[DFT (PBEsol)] RbInP (C2/m), (010) surface, 6.2 Å film: E_vac − E_VBM = 2.89 eV
[hybrid DFT (HSE06)] SrTa4O11 (P6322), Cd substituting for Ta (site 2 of 2), 1 in 8: energy of substitution = 13.37 eV
[BEEF-vdW] FeCoPt2 (I4/mmm), (100) surface, thickness t = 5.7 Å (remark: doubtful: it includes the strain energy of another functional's geometry): γ_surf = 2.14 J/m2
[hybrid DFT (HSE06)] Ba3NiSb2O9 (P-3m1), Sn(Sb), 1 out of 4: calculated maximum gap around the Fermi energy = 1.336 eV, calculated occupied-unoccupied gap = 0.000 eV, net μ_spin per cell = 3 Bohr magnetons, largest atomic spin magnetic moment = 1.753 Bohr magnetons
[r²SCAN+SOC] ordered Mg0.8Zn0.2In (P4/mmm) (remark: doubtful: it includes the strain energy of another functional's geometry): ΔHf = -0.09 eV atom⁻¹
[DFT (PBEsol)] A15 Mo3Ge, Nb(Ge), 1 out of 8: energy of substitution = 1.45 eV
[SevenNet-l3i5 (machine-learned potential)] MgNi6Ga8 (R-3): average volume per atom = 14.3 Å³/atom
[rVV10] Nb3Ga2C (P4132), W(Nb), 1 out of 12: energy of substitution = 1.11 eV
[DFT (r2SCAN)] KNa2Cu3P2 (R-3m), Mg(Na), 1 out of 8 (remark: doubtful): unit cell dimension c = 19.52 angstrom
[HSEsol] Pb5S2SeTe2 (Imm2), (010) surface, thickness t = 9.3 Å: E_vac − E_CBM = 3.62 eV
[HISS] BaMgO2 (Pnma), (010) surface, 5.2 Å film: E_vac − E_VBM = 5.05 eV
[HSEsol] MgCdSSe (Pmn21), (100) surface, thickness t = 8.3 Å: E_vac − E_VBM = 6.73 eV
[DFT (r2SCAN)] SrAuAs (P-6m2), (11-20) surface, thickness t = 11.0 Å: mean NN distance = 2.741 angstrom, film thickness (nucleus to nucleus) = 9.217 angstrom, closest atom–atom distance = 2.485 angstrom
[hybrid DFT (HSE06)] Cu2CdSnSeTe3 (Cm), Hg(Cu), 1 out of 8: calculated maximum gap around the Fermi energy = 0.367 eV, calculated occupied-unoccupied gap = 0.000 eV
[hybrid DFT (HSE06)] HfMoS2Te2 (P-6m2): density of electronic states g(E) within roughly 0.4 eV on either side of the Fermi level = 0.391 states/eV per atom
[DFT (r2SCAN)] Hf2Ge (I4/mcm), Sb(Hf), 1 out of 16: density of electronic states g(E) within roughly 0.4 eV on either side of the Fermi level = 0.384 states/eV per atom
[PET-MAD-S 1.6 (machine-learned potential)] Pd20Te7 (R-3): ΔHf = -0.28 eV atom⁻¹
[rVV10] TaPdTe2 (P21/c): ΔHf = -0.27 eV atom⁻¹
[PET-OMat-S (machine-learned potential)] Pd3Ag8 (C2/m): VRH shear modulus G = 33.32 GPa, Young's modulus (Voigt–Reuss–Hill average) = 90.47 GPa, polycrystalline Poisson's ratio ν (Hill average) = 0.358, polycrystalline longitudinal sound velocity = 3.784 km s⁻¹, vt (polycrystal) = 1.782 km s⁻¹, Debye temperature from elastic constants = 232.2 K
[DFT (r2SCAN)] Au4In2SnSb (I4/mmm), (100) surface, thickness t = 5.6 Å: mean NN distance = 2.792 angstrom, film thickness (nucleus to nucleus) = 2.980 angstrom, closest atom–atom distance = 2.746 angstrom
[hybrid DFT (HSE06)] Sr5N2Se2 (C2/m), (110) surface, 9.2 Å film: calculated energy band gap = 1.51 eV
[r²SCAN+D3(BJ)] Li6PO5Cl (F-43m), neutral Li vacancy, 52-atom cell: net μ_spin per cell = 1 Bohr magnetons, largest atomic spin magnetic moment = 0.800 Bohr magnetons
[HISS] FePt2Ni (I-4m2), (100) surface, thickness t = 9.3 Å: calculated energy band gap = 0.00 eV
[DFT (PBEsol)] ZrCoPt2 (I4/mmm), neutral Zr-on-Pt antisite, 36-atom cell: density of electronic states g(E) within roughly 0.4 eV on either side of the Fermi level = 0.754 states/eV per atom, spin polarisation near the Fermi level = -45.54 %, net μ_spin per cell = 9.977 Bohr magnetons, largest atomic spin magnetic moment = 1.312 Bohr magnetons
[HSEsol] Ag3CuIn3 (P63/mmc), (10-10) surface, thickness t = 14.4 Å: calculated energy band gap = 0.00 eV
[SevenNet-0 (machine-learned potential)] Mg2HfTi3O10 (Cm): ΔHf = -3.11 eV atom⁻¹
[DFT (r2SCAN)] PbGeSi16C2 (Cm): calculated energy band gap = 0.00 eV
[DFT-LDA] AgCd2InS4 (I-42m), Pb(In), 1 out of 5 (remark: doubtful: the moment doesn't fit the electron count, so bands are partly filled on this k-mesh): net μ_spin per cell = 0.750 Bohr magnetons, largest atomic spin magnetic moment = 0.139 Bohr magnetons
[hybrid DFT (HSE06)] Ca2Pt4GaSi3 (P-4m2), V(Si)× (4-fold site), relative to the pure elements, supercell of 40 atoms (remark: doubtful: it includes the strain energy of another functional's geometry): formation enthalpy = 1.40 eV
[DFT (PBEsol)] SrPdSi (P213), (001) surface, thickness t = 6.5 Å: density of electronic states g(E) within roughly 0.2 eV on either side of the Fermi level = 0.528 states/eV per atom
[DFT (PBEsol)] La2Ni3AlGe4 (P-4m2): density of electronic states g(E) within roughly 0.4 eV on either side of the Fermi level = 0.409 states/eV per atom, VRH shear modulus G = 53.95 GPa, Young's modulus (Voigt–Reuss–Hill average) = 140.2 GPa, c11 = 193.3 GPa, c12 = 60.50 GPa, c13 = 92.38 GPa
[hybrid DFT (HSE06)] Zr6Mn7 (R-3m), (10-11) surface, thickness t = 4.2 Å (remark: doubtful: it includes the strain energy of another functional's geometry): γ_surf = 2.08 J/m2